Calculated properties

crystal, space group, method, result
Rb₂NaUCl₈, "P2/m, monoclinic", r²SCAN+U, electron effective mass me* at 2° to [101] 9.0 m_e
CsYbAlTe3, Cmcm, r²SCAN+rVV10, interband ε2 at 3 eV 0.89; interband ε2 at 5 eV 10
Ti₃Sb, "I4/mcm, tetragonal", r2SCAN, electronic density of states N(EF) with SO coupling 0.72 per eV per atom
BaRh₄Sn₆, "I-42m, tetragonal", r2SCAN, average QTAIM atomic volume of Ba 24.2 Å^3; average QTAIM atomic volume of Rh 20.2 Å^3; average QTAIM atomic volume of Sn 23.0 Å^3
Mg₁₄ZnIn, "P4/mmm, tetragonal", r2SCAN, interband ε2 at 3 eV 2.9; interband ε2 at 5 eV 0.61
Na₂Y₂B₂TeO₁₀, "P2₁/c, monoclinic", r²SCAN shifted to the HSE06 gap, long-wavelength refractive index 1.75; high-frequency relative permittivity 3.06; 589 nm refractive index 1.77; static electronic birefringence 0.019; Δn at 589 nm 0.020; Abbe number Vd 50
Hf3Zr2Rh3, Immm, r2SCAN, electronic density of states N(EF) with SO coupling 0.56 per eV per atom; atomization energy per atom with SOC 6.30 eV/atom
AgBiSn₂S₄, "P2/m, monoclinic", r2SCAN, wavelength at the reflectance minimum 410 nm; reflectance R(λ_dip) 45 %
PbC4NH5S2, P-1, r²SCAN shifted to the HSE06 gap, "refractive index at 589 nm in a direction 45° from the b axis 2.11; refractive index at 589 nm for light polarized at 19° to a 2.32; refractive index (589 nm, nearly ⊥ ab plane) 2.49"
Fe3Co4, R3m, r2SCAN, compression modulus 197 GPa
Ca₂Zn₅Ga₃, "Ibam, orthorhombic", r2SCAN, shear modulus G 32.9 GPa; Young modulus 84.6 GPa; Poisson ratio (ν) 0.29; density ρ 5.48 g/cm³; bulk modulus (K) 65.5 GPa; universal elastic anisotropy index 0.27
Ti2PdPtSn2, Pm, r2SCAN, average volume per atom 19.7 A^3/atom
Ba₂PdZn₆Al, "R-3m, rhombohedral", r2SCAN, number of 5p electrons per barium atom in filled states 6.0; mean energy of the filled barium 5p states measured from the Fermi level -14.04 eV; number of 4d electrons per palladium atom in filled states 9.6; mean energy of the filled palladium 4d states measured from the Fermi level -3.46 eV; number of 3d electrons per zinc atom in filled states 10; mean energy of the filled zinc 3d states measured from the Fermi level -7.47 eV
RbGaZrCl6, P-31c, r²SCAN+rVV10, CBM effective mass 19.00 m_e
ScRhPtIn, I-4m2, r2SCAN, ωp 5.06 eV; square root of the mean-square Fermi velocity 7.94 ×10⁵ m/s; resistivity–mean free path product (ρλ) 15.5 ×10⁻¹⁶ Ω m²; lowest free-carrier plasma energy 2.70 eV; maximum Drude plasma frequency 7.88 eV; ρ0λ along the best axis 6.54 ×10⁻¹⁶ Ω m²
Hf₈Rh₃Ag, "P4/mmm, tetragonal", r2SCAN, resistivity–mean free path product along the worst axis 41.9 ×10⁻¹⁶ Ω m²